When the F interstitial in ruthenium dioxide (RuO2) (space group P4_2/mnm) (other low-energy configuration (not the ground-state site), F next to 2 Ru and 4 O, O host atoms pushed off lattice sites, d = 1.19 Å to nearest ideal O site) is calculated with DFT (r2SCAN) (remark: run without spin, though r2SCAN would give the crystal moments), the shortest fluorine-ruthenium distance is 2.00 angstrom and the shortest fluorine-oxygen distance is 2.13 angstrom.
When Ge on Al's site next to Y on Al's site in wurtzite AlN (space group P63mc) (charge 0, spin 1/2, about C1 symmetry, nucleus: N with 2 Al at 1.83 to 1.84 Å, 1 Ge at 1.91 Å and 1 Y at 2.19 Å, 1.91 Å from the atom with the most spin) is calculated with r2SCAN on HSE06 geometries (remark: this charge is never the stable one), the Voronoi atomic spin population ρ is 0.129 electrons.